DFT results

* lithium manganese hydroxysulfate in P21/c: HSE06 hybrid DFT computed band gap 5.30 eV